Computed values

Task: estimate the DFT-r2SCAN result for vacancy-assisted Al migration in hexagonal Ti5Si3 (pentatitanium trisilicide) in P63/mcm, no. 193 (substituting for Ti, as a complex with a vacant Ti site) (remark: not checked against measurements; activation energies built on it missed their lab check).
Answer: E_m along [001] 2.62 eV, upper bound on the 3D migration barrier 3.00 eV and highest transition-state energy among the impurity hops, referenced to the ground-state impurity–vacancy complex 1.93 eV

Q: What does HSE06 on r²SCAN geometries give for Ru_i migration in hexagonal TiB2 (titanium diboride) in P6/mmm, no. 191 (remark: not checked against measurements; a hybrid on so coarse a k-mesh is unreliable in a metal)?
A: The barrier to migration parallel to the (001) plane is 0.36 eV.

Q: What does RPBE give for the Si monovacancy on the Si termination of CrB-type YSi(110) (bulk-terminated, minimum-surface-energy termination) (remark: the same calculation in r2SCAN missed its lab check on pure metals' adatoms; a lower path may exist; uses lower magnetic states in which it wasn't relaxed; this ideal face wouldn't be stable in equilibrium)?
A: The barrier height for migration crosswise to [001] is 2.54 eV and the activation energy for diffusion perpendicular to [001] (formation + migration), stoichiometric crystal at 300 °C is 2.85 eV.

Task: estimate the DFT-r2SCAN result for vacancy-mediated C diffusion on the O sublattice in monoclinic zirconia in P21/c, no. 14 (path: the lowest for long-range travel along one line, charge 0) (remark: not checked against measurements).
Answer: migration energy barrier 2.61 eV, activation volume for migration (positive when the barrier increases with pressure) 14.9 Å3, rate of change of the diffusion barrier with equibiaxial tensile strain in the (001) plane 82 meV/% and strain coefficient of the migration energy under uniaxial tension along [100] -211 meV/%

Task: estimate the RPBE result for diffusion of the Si vacancy in bulk fluorite CoSi2 (remark: not checked against measurements).
Answer: activation energy for migration 1.64 eV

Task: estimate the DFT-r2SCAN result for Ru_i migration in hexagonal Ti3SiC2 (titanium silicon carbide) in P63/mmc, no. 194 (remark: not checked against measurements).
Answer: barrier to migration parallel to the (001) plane 1.01 eV, upper bound on the 3D migration barrier 8.60 eV and highest saddle-point energy along the Ru diffusion path relative to bulk Ru 1.52 eV

Q: What does DD-PBE0 give for diffusion of the pair of substitutional Cr and a vacancy on Al sites along the (01-12) twin boundary in corundum Al2O3 (q = -3 e) (remark: not checked against measurements; no finite-size charge correction)?
A: The activation energy for migration along [2-1-10] is 1.71 eV, the activation energy for migration along [01-1-1] is 2.37 eV and the migration barrier along the easiest direction, referenced to bulk is -1.32 eV.

Q: What does RPBE give for diffusion of the Mo self-interstitial in bulk tetragonal MoSi2 (remark: the same calculation in r2SCAN missed its lab check)?
A: The activation energy for migration is 1.26 eV.

Q: What does DFT-r2SCAN give for Cu migration by the interstitial mechanism in Ti2AlC in P63/mmc (remark: not checked against measurements)?
A: The barrier to migration parallel to the (001) plane is 0.64 eV, the upper bound on the 3D migration barrier is 6.74 eV and the highest saddle-point energy along the Cu diffusion path relative to bulk Cu is 0.90 eV.

Task: estimate the DFT-r2SCAN result for vacancy-mediated N diffusion on the O sublattice in ferroelectric orthorhombic hafnium oxide (path: the lowest for long-range travel along one line, charge -1) (remark: a change of spin could lower the barrier; not checked against measurements).
Answer: migration energy barrier 2.71 eV

Task: estimate the DFT-r2SCAN result for the Si adatom on Mo/Si-terminated A15 Mo3Si(211) (ideal cut, lowest-energy termination) (remark: this method missed its lab check on pure metals' adatoms; a lower path may exist; this ideal face wouldn't be stable in equilibrium).
Answer: E_m (∥ [01-1]) 1.63 eV

Task: estimate the DFT-PBEsol result for B_i migration in rhombohedral lanthanum aluminate (path: the lowest for long-range travel within one plane, charge +3) (remark: not checked against measurements).
Answer: migration energy barrier 1.56 eV

Q: What does RPBE give for diffusion of the interstitial O along the Σ3 (112)[1-10] symmetric tilt grain boundary in CsCl-type RhAl (remark: not checked against measurements)?
A: The activation energy for migration along [1-10] is 1.28 eV, the activation energy for migration along [11-1] is 1.68 eV, the migration barrier along the easiest direction, referenced to bulk is 0.90 eV and the migration barrier in the easiest direction minus the bulk's, plus the segregation energy is -0.66 eV.

Q: What does RPBE give for a vacant Al site on the Al/Ru-terminated (211) facet of RuAl (structure type CsCl) (ideal, unreconstructed surface) (remark: the same calculation in r2SCAN missed its lab check on pure metals' adatoms; its lowest form is Ru vacancy plus Ru on Al's site; uses lower magnetic states in which it wasn't relaxed; this ideal face wouldn't be stable in equilibrium)?
A: The E_m (∥ [01-1]) is 2.33 eV, the diffusion activation energy Q = E_f + E_m along [01-1], stoichiometric crystal at 300 °C is 2.67 eV and the diffusion barrier along [01-1] measured from the lowest-energy metastable state on the pathway is 1.47 eV.

Q: What does RPBE give for diffusion of the Si vacancy along the coincidence interface of Si-terminated CoSi2(111) with β-Si3N4(0001) (4:1 heterointerface supercell, azimuthal angle 0°, misfit strain of -1.2% and -1.2% accommodated in Si3N4) (remark: the same calculation in r2SCAN missed its lab check; an idealized interface)?
A: The activation energy for migration along [-101] is 1.23 eV, the activation energy for migration along [1-21] is 1.23 eV, the migration barrier along the easiest direction, referenced to bulk is -0.41 eV and the migration barrier in the easiest direction minus the bulk's, plus the segregation energy is -0.80 eV.

Task: estimate the DFT-r2SCAN result for vacancy-assisted Hf migration in cubic Cu (copper) in Fm-3m, no. 225 (substituting for Cu, as a complex with a vacant Cu site) (remark: not checked against measurements).
Answer: migration barrier in all three dimensions 0.70 eV, highest transition-state energy among the impurity hops, referenced to the ground-state impurity–vacancy complex 0.41 eV and solute–vacancy binding energy (positive = attractive) 0.22 eV

Task: estimate the DFT-r2SCAN result for a single Al adatom on the Al-terminated (101) surface of D0_22-Al3V (bulk-terminated, minimum-surface-energy termination) (remark: this method missed its lab check on pure metals' adatoms; uses lower magnetic states in which it wasn't relaxed; this ideal face wouldn't be stable in equilibrium).
Answer: E_m (∥ [010]) 0.82 eV and barrier height for migration crosswise to [010] 1.34 eV

Task: estimate the RPBE result for a native Si interstitial (Si_i) in orthorhombic IrSi (iridium monosilicide) in Pnma, no. 62 (remark: the same calculation in r2SCAN missed its lab check on diffusion in compounds; the perfect crystal would probably distort at 0 K; a lower path may exist; the crystal distorts easily, so it may depend on the cell).
Answer: E_m (∥ a) 1.13 eV

Task: estimate the DFT-r2SCAN result for interstitial vanadium diffusion in diamond-cubic germanium (path: the lowest for long-range travel, charge +1).
Answer: migration energy barrier 0.63 eV

Q: What does RPBE give for the Al vacancy at the C15-Al2Y(100) surface with Y termination (bulk-terminated, minimum-surface-energy termination) (remark: the same calculation in r2SCAN missed its lab check on pure metals' adatoms; its lowest form is Y vacancy plus Y on Al's site; may include the magnetism of the slab's underside; uses lower magnetic states in which it wasn't relaxed; this ideal face wouldn't be stable in equilibrium)?
A: The diffusion barrier along the faster of two orthogonal surface directions is 1.18 eV, the activation energy of diffusion, formation plus migration (along the faster of two perpendicular surface axes, stoichiometric crystal at 300 °C) is 1.46 eV, the migration barrier counted from the lowest metastable state on its path (along the faster of two perpendicular surface axes) is 0.66 eV, the migration energy barrier ΔE_m for the slower of two perpendicular axes in the surface plane is 2.04 eV, the activation energy of diffusion, formation plus migration (along the slower of two perpendicular surface axes, stoichiometric crystal at 300 °C) is 2.32 eV and the migration barrier counted from the lowest metastable state on its path (along the slower of two perpendicular surface axes) is 1.52 eV.

Q: What does RPBE give for the tantalum vacancy on the Si/Ta-terminated (101) face of Ta2Si in the CuAl2 structure (bulk-terminated, minimum-surface-energy termination) (remark: the same calculation in r2SCAN missed its lab check on pure metals' adatoms; a lower path may exist; uses lower magnetic states in which it wasn't relaxed; this ideal face wouldn't be stable in equilibrium)?
A: The barrier height for migration crosswise to [-1-11] is 3.18 eV.

Task: estimate the DFT-PBEsol result for Co_i migration in 4H-silicon carbide (path: the lowest for long-range travel within one plane, charge 0) (remark: not checked against measurements).
Answer: migration energy barrier 1.98 eV and activation volume for migration (positive when the barrier increases with pressure) 5.5 Å3

Task: estimate the DFT-PBEsol result for V_Al–V_Nb complex in tetragonal Al3Nb (niobium trialuminide) in I4/mmm, no. 139 (D0₂₂ phase) (remark: the same calculation in r2SCAN missed its lab check on diffusion in compounds; a lower path may exist).
Answer: E_m in the basal plane 2.56 eV, activation energy for diffusion in the basal plane (formation + migration), stoichiometric crystal at 300 °C 6.05 eV, migration energy E_m (∥ c) 3.41 eV, c-axis diffusion activation energy Q, E_f + E_m, stoichiometric composition at 300 °C 6.89 eV and activation energy for c-axis migration, measured from the lowest-lying metastable configuration on the path 3.22 eV

Task: estimate the DFT-r2SCAN result for diffusion of the Al self-interstitial along the Σ11 (113)[1-10] symmetric tilt grain boundary in L12 Al3Sc (remark: not checked against measurements).
Answer: activation energy for migration along [1-10] 0.80 eV, activation energy for migration along [33-2] 0.84 eV, migration barrier along the easiest direction, referenced to bulk 0.72 eV and migration barrier in the easiest direction minus the bulk's, plus the segregation energy -0.86 eV